DFT results

Li7Co4O12 in C2; r2SCAN+U (remark: the magnetic order is undecided); largest atomic moment: 1.44 μB; magnetisation: 0.18 T; lead of parallel spins over the best other order: -3 meV per magnetic atom
Co2TeO6 in P-31c; r2SCAN+U; largest atomic moment: 2.63 μB; magnetisation: 0.50 T; lead of parallel spins over the best other order: 7 meV per magnetic atom
Na3ScIr2O9 in C2/c; r2SCAN meta-GGA; largest atomic moment: 0.92 μB; magnetisation: 0.00 T; lead of parallel spins over the best other order: -146 meV per magnetic atom
BaFeN in P4/nmm; r2SCAN+rVV10; largest atomic moment: 2.55 μB; magnetisation: 0.00 T; size of the spin polarisation at Fermi level: 0.0 %; lead of parallel spins over the best other order: -79 meV per magnetic atom
FeAl3O6 in R32; r2SCAN+U; largest atomic moment: 3.89 μB; magnetisation: 0.00 T; lead of parallel spins over the best other order: -127.6 meV per magnetic atom
FeHPO3 in Pnma; HSE06 hybrid DFT; largest atomic moment: 3.46 μB; magnetisation: 0.00 T; lead of parallel spins over the best other order: -10 meV per magnetic atom
Mn3FeO4 in P222; r2SCAN+U (remark: the magnetic order is undecided); largest atomic moment: 4.00 μB; magnetisation: 0.11 T
RbCuF3 in C2/c; r2SCAN meta-GGA (remark: the magnetic order is undecided); largest atomic moment: 0.75 μB; magnetisation: 0.00 T; lead of parallel spins over the best other order: 0.0 meV per magnetic atom